Hf2 S4 Se2 Ta1 (space group P-3m1, No. 164), Cl substituting for S (site 2 of 2), 1-in-16 replacement by r²SCAN+D3(BJ) => density of states within about 0.4 eV of the Fermi level 0.321 states/eV per atom